Calculated properties

[OFR2] Sr3GeO in Imma, No. 74: E_f = -1.50 eV/atom
[r2SCAN+rVV10] Ba2Ag5SbSe5S in Cm: hole effective mass (harmonic mean over directions) = 0.875 m₀
[GLLB-SC] ScSbSe3 in P2_1/m, No. 11: electron effective mass m* = 0.63 m₀
[DFT-r2SCAN] Sn2OFI in Cmme, No. 67: hole effective mass (harmonic mean over directions) = 1.117 m₀, largest normal-mode wavenumber at the simulation cell's Brillouin-zone center = 403.1 cm^-1
[AM05] PdNiNb in I4mm, No. 107: electronic DOS in a window of about ±0.2 eV centered on the Fermi energy = 0.677 states/eV per atom, average Fermi velocity = 3.170 10⁵ m/s
[DFT-PBEsol] PdBaAsO6 in P312, No. 149: lowest zone-center optical phonon frequency (negative if imaginary) = 90.36 cm^-1
[DFT-r2SCAN] NiCu3 in Pmm2, No. 25, in the Cu3Al lattice: electronic DOS in a window of about ±0.2 eV centered on the Fermi energy = 0.459 states/eV per atom, average Fermi velocity = 4.860 10⁵ m/s, polarization-averaged intraband plasma energy = 5.519 eV, direction-averaged ρλ = 9.295 10⁻¹⁶ Ω m²
[EAM (force field)] Pd3Mo in Pmmn, No. 59 (remark: without LO-TO splitting): ω_max(Γ) = 194 cm^-1
[DFT-r2SCAN] MoV5 in C2/m, No. 12: lowest zone-center optical phonon frequency (negative if imaginary) = 179.2 cm^-1
[DFT-PBEsol] K2HfF4BrCl in Cm, at 1.5 GPa: lowest zone-center optical phonon frequency (negative if imaginary) = 30.99 cm^-1, average high-frequency dielectric constant = 2.608, zero-frequency electronic refractive index (directional average) = 1.615
[PBEsol+DMFT] molybdenum (Mo): largest local d moment surviving at long times in the paramagnet = 0.004 Bohr magnetons, maximum equal-time d-shell moment = 1.748 Bohr magnetons, quasiparticle mass enhancement 1/Z = 1.100
[DFT-PBEsol] Ca2SeH2 in I4/mmm (remark: without LO-TO splitting): ω_max(Γ) = 1010 cm^-1
[DFT-PBEsol] TiCdLiNaO4 in I-4, No. 82: electron effective mass m* = 0.67 m₀
[DFT-PBEsol] ε1-Cu3Ge in Pmmn, +1.5% biaxial strain in the (001) plane: electronic DOS in a window of about ±0.2 eV centered on the Fermi energy = 0.264 states/eV per atom, average in-plane stress (σxx + σyy)/2 (tensile > 0) = 2.663 GPa
[rVV10] ordered Ti0.5Hf0.5S0.5Se1.5 in P3m1, No. 156, 0.5 GPa: lowest zone-center optical phonon frequency (negative if imaginary) = 27.07 cm^-1
[DFT-PBEsol] Al2Cs2Sb2S in C2/m, No. 12: electron effective mass m* = 0.26 m₀
[LDA (VWN)] MoNiO3 in R-3, No. 148, under biaxial strain of +2% in the (0001) plane: net magnetic moment μ = 0.18 μ_B/atom
[DFT-HSE06] LaLiTe2 in P3m1, No. 156, in the LiYTe2 lattice: calculated band gap Eg = 1.81 eV
[DFT-PBEsol] ordered PdNiGe0.5Si0.5 in P4mm, No. 99: V/N = 12.8 A^3/atom
[DFT-r2SCAN] In2Rh in I4/mcm, No. 140 (remark: doubtful): electronic DOS in a window of about ±0.2 eV centered on the Fermi energy = 0.481 states/eV per atom, polarization-averaged intraband plasma energy = 6.101 eV, basal-plane Drude plasma energy ħω_p = 6.673 eV, bare c-axis plasma frequency ωp,c = 4.754 eV, direction-averaged ρλ = 11.45 10⁻¹⁶ Ω m², ρλ perpendicular to the c-axis = 9.298 10⁻¹⁶ Ω m²
[PET-MAD-S 1.6 (machine-learned potential)] YCsO2 in R-3m, No. 166: lowest zone-center optical phonon frequency (negative if imaginary) = 54.20 cm^-1
[DFT-HSE06] MoPbSe4 in I4_1/a, No. 88: calculated band gap Eg = 0.69 eV
[AM05] Pd2AgB in R3m: E_f = -0.16 eV/atom
[mBEEF] InMoHfN in P-3m1, No. 164: electronic DOS in a window of about ±0.2 eV centered on the Fermi energy = 0.660 states/eV per atom